Q: What does revPBE give for Ba₂BiPbO₆ [C2/m] (remark: doubtful: it includes the strain energy of another functional's geometry)?
A: The mixing enthalpy with respect to C2/m BaBiO₃ and C2/m BaPbO₃ is -5.321 meV atom⁻¹.